With PBEsol on HSE06 geometries, we obtain for a pair made of a substitutional Ca impurity at the Ga site and a N vacancy in gallium nitride (GaN) (charge +1, spin 1/2, about Cs symmetry, nucleus: Ga with 4 N at 1.93 to 2.03 Å, 6.27 Å from the atom with the most spin) a ⁶⁹Ga nuclear quadrupole coupling eQV_zz/h of 19.5 MHz and an integrated spin magnetization in the atom's Voronoi volume of 0.003 electrons. Calculations on a pair made of a substitutional Hf impurity at the Ga site and a Ga vacancy in β-Ga2O3 (charge -1, spin 1/2, on the Ga site with 4 O at a mean 1.84 Å and the Ga site with 4 O at a mean 1.84 Å, about Cs symmetry, nucleus: Ga with 4 O at 1.83 to 1.86 Å, 4.28 Å from the atom with the most spin) with DD-PBE0 on HSE06 geometries (remark: this charge is never the stable one) yield a ⁶⁹Ga nuclear quadrupole coupling eQV_zz/h of 15.5 MHz and an integrated spin magnetization in the atom's Voronoi volume of 0.000 electrons.